Calculated properties

α-cristobalite SiO2(101) slab with 4.9 single Si–OH groups per square nanometer of surface, reaction O-H* + O-Sn(NMe2)3* → (O)2Sn(NMe2)2* + HNMe2 (later ligand exchange; following O-H* + Sn(NMe2)4 → O-Sn(NMe2)3* + HNMe2; the grafted Sn is bonded to one O of the surface), 1.63 nm² cell; r2SCAN+rVV10 (remark: the saddle covers only a later part of the step; so low a frequency is only rough); lower bound on the transition state's imaginary frequency: 46 cm-1